DFT results

r2SCAN on r2SCAN+rVV10 geometries gives a surface Ni atom (bonded to 4 Si, and to Xe of the adsorbate; 0.1 Å above the adsorbate-free surface's top heavy atom) beside reacted XeF2 (split into Xe (on Ni) and 2 × F (on Si)) on pristine (010) facet of Pnma NiSi (smallest lattice constant b) (at a coverage of 0.89/nm²) (remark: the thin slab distorts; the surface is metastable, as it has a lower form; other products may be lower) a ground-state partial charge on Ni from Bader analysis of -0.46 e and an atoms-in-molecules (AIM) charge on Ni with the core vacancy present and its charge counted of -0.06 e. rev-vdW-DF2 gives AlF* + H* → HF* + Al* on Al₃Ti(110) (Al termination) (remark: this method puts whole depositions too far uphill) a reaction energy at infinite separation of the adsorbed species of 1.72 eV. HSE06 on r2SCAN geometries gives an O atom (bonded to 3 In; 3.97 Å from the defect) at an O vacancy holding two H (charge +2; as one H on metal and a hydroxyl; the missing O was bonded to 1 In, 1 Ga and 2 Zn; nearest metals In at 1.8 Å, Zn at 2.0 Å, Zn at 2.2 Å, Ga at 2.4 Å and Zn at 3.6 Å) in amorphous indium gallium zinc oxide with an atomic ratio of In:Ga:Zn = 2:1:1 (remark: such values missed their lab check; a learned potential made the glass) an electric quadrupole coupling constant C_Q of the O-17 nucleus of 5.45 MHz. DD-r2SCAN gives interstitial Mn in zinc-blende SiGe [F-43m] (an ordered alloy, net spin 5 μB at charge +2 and 4 μB at charge +1) (remark: such values missed their lab check) a vertical emission energy for radiative capture of an electron by the defect in charge state +2 of 0.73 eV, a vertical defect-to-conduction-band transition energy, initial charge +1 of 0.90 eV, a vertical emission energy for radiative capture of a hole by the defect in charge state +1 of 0.19 eV and a vertical photoionisation energy for hole release from charge state +2 of 0.37 eV.